DFT results

[r²SCAN] NaMgIrH4 (No. 11): magnitude of e²qQ/h at the Mg site = 14.0 MHz, highest nuclear quadrupole resonance frequency of magnesium = 3.93 MHz
[r2SCAN+rVV10] C5H10N2O6 (P21): electron effective mass along a = 23 m0, electron effective mass along b = 28 m0
[r2SCAN+U] CsBaNpO4 (No. 107): mean atoms-in-molecules (AIM) charge on Cs = 0.82 e, mean atoms-in-molecules (AIM) charge on Ba = 1.59 e, mean atoms-in-molecules (AIM) charge on Np = 2.62 e, mean atoms-in-molecules (AIM) charge on O = -1.26 e
[r2SCAN+U] Ag3FeF8 (No. 1): Ag 4d orbital occupancy per atom = 9.5, occupied Ag 4d band center relative to the valence band maximum = -2.21 eV, Fe 3d orbital occupancy per atom = 5.5, occupied Fe 3d band center relative to the valence band maximum = -6.40 eV, F 2p orbital occupancy per atom = 5.7, occupied F 2p band center relative to the valence band maximum = -3.82 eV
[r²SCAN] stibiopalladinite (Pd5Sb2): mean atoms-in-molecules (AIM) charge on Pd = -0.23 e, mean atoms-in-molecules (AIM) charge on Sb = 0.58 e
[r²SCAN] Cu3SiS4 (No. 31): CIE L* = 46, a* coordinate in CIELAB color space = 2, color parameter b* = -7, CIELAB chroma C* = 8
[r²SCAN] Mg2Pd4Zn3 (C2/m): ωp = 6.53 eV, Fermi velocity vF (rms) = 9.45 ×10⁵ m/s, ρλ = 11.4 ×10⁻¹⁶ Ω m², minimum plasma energy ħω_p = 5.11 eV, highest plasma frequency ωp in any direction = 7.66 eV, ρ0λ along the best axis = 8.66 ×10⁻¹⁶ Ω m²
[r²SCAN] Y3In2Al (No. 65): width of the photon-energy range with hyperbolic dispersion = 0.00 eV, average imaginary part of the interband relative permittivity (800–2500 nm) = 28
[r²SCAN] Ti16C5N3 (No. 8): mean atoms-in-molecules (AIM) charge on Ti = 1.08 e, mean atoms-in-molecules (AIM) charge on C = -2.29 e, mean atoms-in-molecules (AIM) charge on N = -1.95 e
[r²SCAN] MnSn3S6 (No. 11): occupied S 3p band center relative to the valence band maximum = -3.02 eV
[r²SCAN] Ta15W (No. 221): minimum Ta–W interatomic distance = 2.82 Å, closest Ta–Ta contact distance = 2.84 Å
[r2SCAN+U+rVV10] MoF5 (No. 15): hull distance = 53 meV atom⁻¹, D_calc = 4.03 g/cc [observed: MoF5 (monoclinic, C2/m): density = 3.5 g/cm³ (298 K)]